Computed values

formula & space group & case & functional & result \\
\hline
Sr2Pd4Sn3As & P-4m2 & Au substituting for Pd (site 3 of 3), 1 in 16 & r²SCAN & lattice constant a 4.662 Å; lattice constant c 10.50 Å; mean distance from the doped site to its 5 nearest neighbours 2.791 Å; change in volume per atom 0.667 % \\
AlN$_4$Sc$_3$ & Pmmm & substitutional In impurity at the Sc site (InSc) (site 2 of 2), 1 in 12 & r²SCAN & lattice constant a 3.110 Å; lattice constant b 4.451 Å; lattice constant c 6.216 Å; mean distance from the doped site to its 6 nearest neighbours 2.255 Å; change in volume per atom 0.771 % \\
FeMn$_3$Sc$_2$ & P6$_3$/mmc & substitutional Lu impurity at the Sc site (LuSc), 1 in 12 & GGA-PBEsol & lattice constant a 4.763 Å; lattice constant c 8.150 Å; mean distance from the doped site to its 16 nearest neighbours 2.885 Å; change in volume per atom 0.600 % \\
Au$_7$Bi & Fm$\bar{3}$m & substitutional Sn impurity at the Bi site (SnBi), 1 in 4 & r²SCAN & lattice constant a 8.438 Å; mean distance from the doped site to its 12 nearest neighbours 2.934 Å; change in volume per atom -1.080 % \\